* GaN: RPBE wavenumber of the lowest-lying optical phonon at the Brillouin zone centre (negative if imaginary) 136.3 cm-1, relative permittivity εr (electronic contribution, averaged over directions) 6.100 [expt.: electronic permittivity = 5.35]
* orthorhombic SnSiO4 [Cmmm], (010) biaxial strain, ε∥ = +2.4%, ε⊥ = 0: rigid-ion Morse (force field) wavenumber of the lowest-lying optical phonon at the Brillouin zone centre (negative if imaginary) -265.0 cm-1
* SnPb3Te4 [Pm-3m]: GFN1-xTB (tight binding) wavenumber of the lowest-lying optical phonon at the Brillouin zone centre (negative if imaginary) 24.22 cm-1
* Ge2P2Te, two-dimensional structure: PBEsol wavenumber of the lowest-lying optical phonon at the Brillouin zone centre (negative if imaginary) 14.58 cm-1
* rhombohedral Fe3ScO6 [R3]: CHGNet 0.3.0 (machine-learned potential) wavenumber of the lowest-lying optical phonon at the Brillouin zone centre (negative if imaginary) 134.4 cm-1
* trigonal MoZrCaO6 [P312]: PBEsol wavenumber of the lowest-lying optical phonon at the Brillouin zone centre (negative if imaginary) -55.34 cm-1, relative permittivity εr (electronic contribution, averaged over directions) 4.902, n∞ (orientational average) 2.214, birefringence (ne − no) -0.416
* monoclinic Sn2BiKO6 [C2/m]: r²SCAN+D3(BJ) wavenumber of the lowest-lying optical phonon at the Brillouin zone centre (negative if imaginary) -60.87 cm-1
* BiGaN2 [R-3m]: optB88-vdW wavenumber of the lowest-lying optical phonon at the Brillouin zone centre (negative if imaginary) -136.8 cm-1
* rhombohedral BiNbLi2O6 [R-3], -3% biaxial strain parallel to (11-20): PET-MAD-S 1.6 (machine-learned potential) wavenumber of the lowest-lying optical phonon at the Brillouin zone centre (negative if imaginary) -57.42 cm-1
* trigonal Ge7Si [P3m1], (0001) biaxial strain, ε∥ = +3%, ε⊥ = 0: Tersoff (force field) wavenumber of the lowest-lying optical phonon at the Brillouin zone centre (negative if imaginary) 71.21 cm-1
* TiSnS4 [Imma]: MACE-MPA-0 (machine-learned potential) wavenumber of the lowest-lying optical phonon at the Brillouin zone centre (negative if imaginary) -54.72 cm-1
* Ti2CSn MAX phase, (0001) biaxial strain, ε∥ = +1.6%, ε⊥ = 0: PBEsol wavenumber of the lowest-lying optical phonon at the Brillouin zone centre (negative if imaginary) 67.79 cm-1
* PdMg2 [Fm-3m]: EAM (force field) wavenumber of the lowest-lying optical phonon at the Brillouin zone centre (negative if imaginary) 210.4 cm-1
* cubic CoGe, under 20 GPa: LDA wavenumber of the lowest-lying optical phonon at the Brillouin zone centre (negative if imaginary) 163.4 cm-1
* trigonal Ta2PbBa3O9 [P-3m1]: MACE-MPA-0 (machine-learned potential) wavenumber of the lowest-lying optical phonon at the Brillouin zone centre (negative if imaginary) -101.1 cm-1
* rhombohedral SnSi4Ge5 [R3m]: MACE-MPA-0 (machine-learned potential) wavenumber of the lowest-lying optical phonon at the Brillouin zone centre (negative if imaginary) 43.55 cm-1